Simulation summary

Crystal	Space group	Functional	Remark	Result
AgBO₄Zn₂	I-42m, tetragonal	DFT-r2SCAN	-	hole mass (harmonic mean over directions) 1.445 m_e
ordered Mg₀.₂₅Zn₀.₅Hg₀.₂₅S₀.₂₅Te₀.₇₅	Pm, monoclinic	DFT-PBEsol	doubtful: the gap is so narrow that the bands may be inverted	hole mass (harmonic mean over directions) 0.152 m_e
Ca3S5O	Imm2	HISS	-	hole mass (harmonic mean over directions) 2.603 m_e; highest zone-centre vibration of the computed cell 753.3 cm⁻¹
BaCa4Se5	C2/m	AK13	-	hole mass (harmonic mean over directions) 0.643 m_e
F₆NiSn₂	P-3, trigonal	LDA+U	-	hole mass (harmonic mean over directions) 3.836 m_e; largest spin moment on one atom 1.758 μB
ordered Zn₀.₅Cd₀.₅GePAs	C2, monoclinic	mTASK	-	hole mass (harmonic mean over directions) 0.189 m_e
Ca₂O₄V	Pbam, orthorhombic	DFT-r2SCAN	-	hole mass (harmonic mean over directions) 2.814 m_e; largest spin moment on one atom 0.853 μB
Ba₂PdSe	R-3m, rhombohedral	DFT-r2SCAN	-	hole mass (harmonic mean over directions) 0.450 m_e
Bi₂Cs₂Rb₂Zn	R-3m, rhombohedral	DFT-r2SCAN	doubtful	hole mass (harmonic mean over directions) 1.289 m_e
AuGaSe₂	I-42m, tetragonal	DFT-r2SCAN	-	hole mass (harmonic mean over directions) 0.543 m_e
BaNb₂O₈Sr₂	R3m, rhombohedral	DFT-r2SCAN	-	hole mass (harmonic mean over directions) 2.579 m_e
CdHgZn3S5	Pm	DFT (LDA)	-	hole mass (harmonic mean over directions) 0.346 m_e